Calculated properties

SevenNet-l3i5 (machine-learned potential) predicts that Cr3Si-type Nb3Sb (+1.6% (001) biaxial strain) has a ΔE vs. the undeformed cell of 8.371 meV/atom and a mean biaxial stress (tension positive) of 4.368 GPa.